First-principles data

Pd_i in amorphous Cu50Zr50, relaxed from the largest voids, mean over sites | RPBE on r2SCAN geometries (remark: the same calculation in r2SCAN missed its lab check; a learned potential made the glass; other atoms move most in some hops; single hops understate the barrier to diffusion) | min Em (single hop) 0.60 eV
Ge_i in amorphous W64B20N16, relaxed from the largest voids, mean over sites | r2SCAN meta-GGA (remark: this method missed its lab check; a learned potential made the glass; a lower path may be missing; the glass settled further at some sites; single hops understate the barrier to diffusion) | min Em (single hop) 1.78 eV | E_sol at the TS of the minimum-barrier hop (vs. bulk Ge) 2.70 eV
Ta_i in amorphous ZrB2, relaxed from the largest voids, mean over sites | r2SCAN meta-GGA (remark: this method missed its lab check; a learned potential made the glass; other atoms move most in some hops; single hops understate the barrier to diffusion) | min Em (single hop) 2.63 eV | E_sol at the TS of the minimum-barrier hop (vs. bulk Ta) 3.05 eV
Ga_i in amorphous Ta4N5, relaxed from the largest voids, mean over sites | PBEsol on r2SCAN geometries (remark: the same calculation in r2SCAN missed its lab check; a learned potential made the glass; some hops end in hardly any well; other atoms move most in some hops; some hops don't start from their lowest state; single hops understate the barrier to diffusion) | min Em (single hop) 1.08 eV
Zn_i in amorphous TiSi, relaxed from the largest voids, mean over sites | RPBE on r2SCAN geometries (remark: the same calculation in r2SCAN missed its lab check; a learned potential made the glass; single hops understate the barrier to diffusion) | min Em (single hop) 0.88 eV | E_sol at the TS of the minimum-barrier hop (vs. bulk Zn) 1.49 eV
an extra Ti atom in amorphous Ta40W35Si25, relaxed from the largest voids, mean over sites | PBEsol on r2SCAN geometries (remark: the same calculation in r2SCAN missed its lab check; a learned potential made the glass; other atoms move most in some hops; the glass settled further at some sites; single hops understate the barrier to diffusion) | min Em (single hop) 1.13 eV | E_sol at the TS of the minimum-barrier hop (vs. bulk Ti) 1.70 eV
Zr_i in amorphous Ru50Zr50, relaxed from the largest voids, mean over sites | r2SCAN meta-GGA (remark: this method missed its lab check; a learned potential made the glass; other atoms move most in some hops; single hops understate the barrier to diffusion) | min Em (single hop) 1.15 eV
an extra Nb atom in amorphous Ru50Zr50, relaxed from the largest voids, mean over sites | PBEsol on r2SCAN geometries (remark: the same calculation in r2SCAN missed its lab check; a learned potential made the glass; some hops end in hardly any well; single hops understate the barrier to diffusion) | min Em (single hop) 1.30 eV
Pd_i in amorphous Ni50Zr50, relaxed from the largest voids, mean over sites | r2SCAN meta-GGA (remark: this method missed its lab check; a learned potential made the glass; single hops understate the barrier to diffusion) | min Em (single hop) 1.00 eV
Ta_i in amorphous W36Si14N50, relaxed from the largest voids, mean over sites | RPBE on r2SCAN geometries (remark: the same calculation in r2SCAN missed its lab check; a learned potential made the glass; other atoms move most in some hops; the glass settled further at some sites; single hops understate the barrier to diffusion) | min Em (single hop) 1.71 eV | E_sol at the TS of the minimum-barrier hop (vs. bulk Ta) 0.79 eV
an extra Sb atom in amorphous W36Si14N50, relaxed from the largest voids, mean over sites | PBEsol on r2SCAN geometries (remark: the same calculation in r2SCAN missed its lab check; a learned potential made the glass; some hops end in hardly any well; other atoms move most in some hops; the glass settled further at some sites; single hops understate the barrier to diffusion) | min Em (single hop) 1.99 eV | E_sol at the TS of the minimum-barrier hop (vs. bulk Sb) 2.88 eV
an extra Sn atom in amorphous Ta4N5, relaxed from the largest voids, mean over sites | r2SCAN meta-GGA (remark: this method missed its lab check; a learned potential made the glass; other atoms move most in some hops; single hops understate the barrier to diffusion) | min Em (single hop) 2.06 eV
Bi_i in amorphous Ni50Ta50, relaxed from the largest voids, mean over sites | PBEsol on r2SCAN geometries (remark: the same calculation in r2SCAN missed its lab check; a learned potential made the glass; single hops understate the barrier to diffusion) | min Em (single hop) 1.63 eV
Hf_i in amorphous TiN, relaxed from the largest voids, mean over sites | PBEsol on r2SCAN geometries (remark: the same calculation in r2SCAN missed its lab check; a learned potential made the glass; single hops understate the barrier to diffusion) | min Em (single hop) 1.60 eV
Sb_i in amorphous TaC, relaxed from the largest voids, mean over sites | r2SCAN meta-GGA (remark: this method missed its lab check; a learned potential made the glass; the glass settled further at some sites; some hops end in hardly any well; single hops understate the barrier to diffusion) | min Em (single hop) 2.40 eV | E_sol at the TS of the minimum-barrier hop (vs. bulk Sb) 4.22 eV
Na_i in amorphous Ti38B25N37, relaxed from the largest voids, mean over sites | r2SCAN meta-GGA (remark: this method missed its lab check; a learned potential made the glass; other atoms move most in some hops; single hops understate the barrier to diffusion) | min Em (single hop) 2.01 eV | E_sol at the TS of the minimum-barrier hop (vs. bulk Na) 2.46 eV
Zn_i in amorphous Ti47N33O20, relaxed from the largest voids, mean over sites | RPBE on r2SCAN geometries (remark: the same calculation in r2SCAN missed its lab check; a learned potential made the glass; the glass settled further at some sites; single hops understate the barrier to diffusion) | min Em (single hop) 1.06 eV | E_sol at the TS of the minimum-barrier hop (vs. bulk Zn) 2.63 eV
Zr_i in amorphous Ta50N32O18, relaxed from the largest voids, mean over sites | RPBE on r2SCAN geometries (remark: the same calculation in r2SCAN missed its lab check; a learned potential made the glass; single hops understate the barrier to diffusion) | min Em (single hop) 1.15 eV
V interstitial in a-Pd80Si20, relaxed from the largest voids, mean over sites | RPBE on r2SCAN geometries (remark: the same calculation in r2SCAN missed its lab check; a learned potential made the glass; single hops understate the barrier to diffusion) | min Em (single hop) 0.81 eV
B_i in amorphous W64B20N16, relaxed from the largest voids, mean over sites | RPBE on r2SCAN geometries (remark: the same calculation in r2SCAN missed its lab check; a learned potential made the glass; the glass settled further at some sites; single hops understate the barrier to diffusion) | min Em (single hop) 1.27 eV | E_sol at the TS of the minimum-barrier hop (vs. bulk B) 1.03 eV
Pd_i in amorphous Ru50Zr50, relaxed from the largest voids, mean over sites | RPBE on r2SCAN geometries (remark: the same calculation in r2SCAN missed its lab check; a learned potential made the glass; single hops understate the barrier to diffusion) | min Em (single hop) 1.04 eV
Sn_i in amorphous Ti47N33O20, relaxed from the largest voids, mean over sites | r2SCAN meta-GGA (remark: this method missed its lab check; a learned potential made the glass; some hops end in hardly any well; other atoms move most in some hops; single hops understate the barrier to diffusion) | min Em (single hop) 2.27 eV | E_sol at the TS of the minimum-barrier hop (vs. bulk Sn) 4.24 eV
an extra Na atom in amorphous Ru50Ti50, relaxed from the largest voids, mean over sites | r2SCAN meta-GGA (remark: this method missed its lab check; a learned potential made the glass; single hops understate the barrier to diffusion) | min Em (single hop) 0.77 eV
Li_i in amorphous Ta4N, relaxed from the largest voids, mean over sites | PBEsol on r2SCAN geometries (remark: the same calculation in r2SCAN missed its lab check; a learned potential made the glass; other atoms move most in some hops; single hops understate the barrier to diffusion) | min Em (single hop) 1.91 eV | E_sol at the TS of the minimum-barrier hop (vs. bulk Li) 2.21 eV
an extra P atom in amorphous Ni50Ta50, relaxed from the largest voids, mean over sites | PBEsol on r2SCAN geometries (remark: the same calculation in r2SCAN missed its lab check; a learned potential made the glass; single hops understate the barrier to diffusion) | min Em (single hop) 1.19 eV
an extra Mg atom in amorphous W4N, relaxed from the largest voids, mean over sites | RPBE on r2SCAN geometries (remark: the same calculation in r2SCAN missed its lab check; a learned potential made the glass; other atoms move most in some hops; the glass settled further at some sites; single hops understate the barrier to diffusion) | min Em (single hop) 1.16 eV | E_sol at the TS of the minimum-barrier hop (vs. bulk Mg) 2.51 eV
Pd_i in amorphous Mo2C, relaxed from the largest voids, mean over sites | RPBE on r2SCAN geometries (remark: the same calculation in r2SCAN missed its lab check; a learned potential made the glass; other atoms move most in some hops; some hops don't start from their lowest state; single hops understate the barrier to diffusion) | min Em (single hop) 1.70 eV | E_sol at the TS of the minimum-barrier hop (vs. bulk Pd) 3.17 eV
La_i in amorphous W50Si20N30, relaxed from the largest voids, mean over sites | r2SCAN meta-GGA (remark: this method missed its lab check; a learned potential made the glass; other atoms move most in some hops; some hops end in hardly any well; single hops understate the barrier to diffusion) | min Em (single hop) 3.23 eV | E_sol at the TS of the minimum-barrier hop (vs. bulk La) 1.57 eV
Sb_i in amorphous Ni60Nb40, relaxed from the largest voids, mean over sites | PBEsol on r2SCAN geometries (remark: the same calculation in r2SCAN missed its lab check; a learned potential made the glass; single hops understate the barrier to diffusion) | min Em (single hop) 1.69 eV